Computed values

Si-Br cleavage in Si(SiH3)3-Br by F⁻ (halogen-etched Si cluster model, aqueous), 3 additional explicit water molecules, 1 M etchant, associative mechanism by r²SCAN-D4/SMD//B3LYP-D4 (remark: this method missed its lab check; rough, as its top isn't a saddle) => Gibbs energy barrier at 25 °C (largest rise from the reactants or any minimum reached first) 36.3 kJ/mol, log10 of the Eyring rate per bond in s⁻¹ (25 °C, 1 mol/L of etchant) 6.4
the aqueous cleavage of the Si-C bond of SiF3-C≡CH (a cluster model of a low-k film, as made or after a plasma) by OH⁻, 3 further explicit waters, etchant at 1 mol/L, associative path by ωB97M-V/C-PCM//B3LYP-D4 (remark: this method missed its lab check) => Gibbs energy barrier at 25 °C (largest rise from the reactants or any minimum reached first) 83.1 kJ/mol, log10 of the Eyring rate per bond in s⁻¹ (25 °C, 1 mol/L of etchant) -1.8
the aqueous cleavage of the Si-H bond of Si(SiH3)3-H (a cluster model of silicon) by HF, 6 further explicit waters, etchant at 1 mol/L, associative path by ωB97M-V/C-PCM//B3LYP-D4 (remark: this method missed its lab check) => Gibbs energy barrier at 25 °C (largest rise from the reactants or any minimum reached first) 107.9 kJ/mol, log10 of the Eyring rate per bond in s⁻¹ (25 °C, 1 mol/L of etchant) -6.1
aqueous Si-N scission with F⁻ as the etching species (SiF3-NHCH3 cluster for SiCN), 3 additional explicit water molecules, 1 M etchant, associative mechanism by r²SCAN-D4/SMD//B3LYP-D4 (remark: this method missed its lab check; ωB97M-V's Si-N barriers are far below those from measured etch rates) => Gibbs energy barrier at 25 °C (largest rise from the reactants or any minimum reached first) 44.6 kJ/mol, log10 of the Eyring rate per bond in s⁻¹ (25 °C, 1 mol/L of etchant) 5.0
the aqueous cleavage of the Si-O bond of Si(OH)3-OAs(OH)2 (a cluster model of arsenic-doped oxide) by OH⁻ with N(CH3)4⁺, 3 further explicit waters, etchant at 1 mol/L, its parts already together, associative path by r²SCAN-D4/SMD//B3LYP-D4 (remark: this method missed its lab check) => Gibbs energy barrier at 25 °C (largest rise from the reactants or any minimum reached first) 43.4 kJ/mol, log10 of the Eyring rate per bond in s⁻¹ (25 °C, 1 mol/L of preassociated etchant) 5.2
splitting of the Si–N linkage of Si(NHSiH3)(OH)2-NHSiH3 (a molecular model of silicon nitride) by a pair of HF molecules in aqueous media, associative route in 1 M pre-associated etchant with 3 extra explicit solvent waters by LC-ωPBE-D3(BJ)/SMD//B3LYP-D4 (remark: this method missed its lab check; ωB97M-V's Si-N barriers are far below those from measured etch rates) => Gibbs energy barrier at 25 °C (largest rise from the reactants or any minimum reached first) 46.7 kJ/mol, log10 of the Eyring rate per bond in s⁻¹ (25 °C, 1 mol/L of preassociated etchant) 4.6
the aqueous cleavage of the Ti-O bond of TiF3-OSi(OH)3 (a cluster model of a silicate of Ti) by acid hydrolysis with H3O⁺, 3 further explicit waters, etchant at 1 mol/L, hydrolysis by ωB97M-V/C-PCM//B3LYP-D4 (remark: this method missed its lab check; the metal has fewer neighbors than in many solids, so may react far more easily than its film; the metal may hold too few waters; ωB97M-V's barriers on metals are below measured ones; forms with a further bridge, which can be much lower, were left out) => Gibbs energy barrier at 25 °C (largest rise from the reactants or any minimum reached first) 52.9 kJ/mol, log10 of the Eyring rate per bond in s⁻¹ (25 °C, 1 mol/L of etchant) 3.5
hydrolysis of the Ge–Si bond in the SiGe cluster model Ge(OH)F2-SiH3 by H2O in aqueous solution, extra explicit H2O: 3, medium: pure water, mechanism: associative by ωB97M-V/C-PCM//B3LYP-D4 (remark: this method missed its lab check; ωB97M-V's barriers for Ge and SiGe are far above those from measured etch rates) => Gibbs energy barrier at 25 °C (largest rise from the reactants or any minimum reached first) 198.0 kJ/mol, log10 of the Eyring rate per bond in s⁻¹ (25 °C, in pure water) -21.9